DFT results

r2SCAN predicts that Sc2GeTe4 (#12) has a formation enthalpy of -1.00 eV/atom.